PET-MAD-S 1.6+D3(BJ) (machine-learned potential) predicts that marcasite FeS2 in Pnnm (-0.8% uniaxial strain along [001]) has a lowest optical phonon frequency at Γ (imaginary shown as negative) of 202.2 1/cm.